Computed values

formula	space group	case	method	remark	result
B-niobium pentoxide	-	Feᵢ	HSE06	-	nearest-neighbour Fe–O distance, charge state +6 1.78 Å; nearest-neighbour Fe–O distance, charge state +3 1.93 Å; nearest-neighbour Fe–O distance, charge state +2 1.96 Å; nearest-neighbour Fe–O distance, charge state +1 1.93 Å; nearest-neighbour Fe–O distance, charge state 0 1.94 Å
rocksalt magnesium oxide	-	Oᵢ, overall spin moment 0 μB when the defect charge is 0, 1 μB when it is -1	r2SCAN	one charge is never the lowest (negative U); such barriers missed their lab check, and real ones can be far lower	hole capture barrier E_b (classical, CCD, initial charge state q = -1) 0.52 eV
hexagonal lanthanum oxide	-	Ti_La, charge 0, spin 1/2, about Cs symmetry, nucleus: La with 7 O at 2.37 to 2.79 Å, 3.95 Å from the atom with the most spin, mean of 2 alike	DD-PBE0 on HSE06 geometries	hardly checked against measurements for such a metal; the isotropic part lacks core polarization	¹³⁹La isotropic hyperfine coupling constant -2.75 MHz; ¹³⁹La dipolar hyperfine term A_dip (A∥ = A_iso + 2A_dip) 0.23 MHz
a-InGaO (In:Ga = 1:5)	-	H atom (neighbours In at 1.72 Å (which has 5 O); nearest O at 2.34 and 2.51 Å) at interstitial H (charge -1; as H on metal; nearest metals In at 1.7 Å, Ga at 2.3 Å, Ga at 2.7 Å, Ga at 2.9 Å and Ga at 3.0 Å)	HSE06 on r²SCAN geometries	such values missed their lab check, which had only other elements; a learned potential made the glass; usually not the lowest form at this charge; includes a lasting rearrangement of the glass	electric quadrupole coupling constant C_Q of the ²H nucleus 0.070 MHz; electric-field-gradient (EFG) asymmetry η 0.09
gaseous GeHCl	-	name: chlorogermylene	binary-encounter-Bethe (BEB) theory on G0W0 levels//ωB97X-D3(BJ)	this method missed its lab check	maximum total electron-impact ionization cross section 7.91 Å²
Ir(CH₂CHCH₂)₂(CH₂CHCH) adsorbate on Ir(100)	-	-	r²SCAN+rVV10//rev-vdW-DF2	the same calculation in rev-vdW-DF2 missed its lab check	formation energy referenced to solid Ir and gas-phase CH₄ and H₂ 6.22 eV
2H-aluminum nitride	-	(S_N–Nᵢ) defect complex, lowest-energy configuration for each charge state	DD-r²SCAN	the pair may not be bound; not checked against measurements	minimum principal component of the elastic dipole tensor, charge state +1, Fermi level at the valence band maximum (positive for expansion) 18.6 eV; median eigenvalue of P_ij for q = +1 and E_F = E_v (positive = lattice expansion) 25.4 eV; largest principal value of the elastic dipole tensor in charge state +1 with the Fermi level at the VBM (positive for lattice expansion) 29.2 eV
cubic CaAl₂	No. 227	Alᵢ, Al–Al dumbbell centered on the Al lattice site, lowest-energy dumbbell identified	PBEsol + dilute-defect thermodynamics with r²SCAN vibrations	not checked against measurements	log₁₀ of the thermal-equilibrium defect concentration per lattice site at 400 °C at exact stoichiometry -18.7; log10 of the equilibrium defect site fraction (per lattice site) at 400 °C, 0.2 at.% Al excess -16.6; log10 of the equilibrium defect site fraction (per lattice site) at 400 °C, 0.2 at.% Ca excess -21.1
4H-silicon carbide	No. 186	Moᵢ, 4H polytype, charge +3, spin 3/2, about C3v symmetry, nucleus: Mo with 6 C at 2.11 to 2.32 Å and 6 Si at 2.27 to 2.56 Å, part of the defect and with the most spin	r²SCAN on HSE06 geometries	not checked against measurements; the ground state is unsure	C_Q(⁹⁵Mo) -0.99 MHz
amorphous In-Ga-Zn-O (In:Ga:Zn = 1:4:1)	-	O atom (neighbours Ga at 1.86 Å (which has 4 O), Ga at 1.91 Å (5 O), In at 2.17 Å (5 O)), defect-free quenched configuration #3, spectral broadening 1 eV, measured ZnO peak used as the energy calibration standard	r²SCAN with half a core hole	not checked against measurements; a learned potential made the glass	X-ray absorption cross-section σ at O K-edge peak 1 of 3 0.93 Mb; absolute height of the 2nd of 3 peaks in the oxygen K-edge absorption spectrum 1.02 Mb; oxygen K-edge X-ray absorption cross section at peak 3 of 3 0.53 Mb
B-site Hf substitutional in a freestanding hexagonal BN sheet	-	-	HSE06	such sites, shapes and spins missed their lab check	total magnetic moment (spin only) in charge state +1 0.0 μB; nearest-neighbour Hf–N distance in charge state +1 1.93 Å; Bader charge of Hf for the defect in charge state +1 2.30 e; total magnetic moment (spin only) in charge state 0 1 μB; nearest-neighbour Hf–N distance in charge state 0 1.97 Å; Bader charge of Hf for the defect in charge state 0 1.74 e
α-cristobalite SiO2(101) with 4.9 single silanols per nm²	-	band of the rock of CH3 bonded to Hf (the higher in wavenumber of 2 such; one mode per cell) at the reacting site after the step O-H* + Hf(MeCp)2Me(OMe) → O-Hf(MeCp)2Me* + MeOH, 1.6 nm² cell	rev-vdW-DF2	not checked against measurements; the product may have lower forms	infrared band strength per cell for out-of-plane polarisation 0.6 km/mol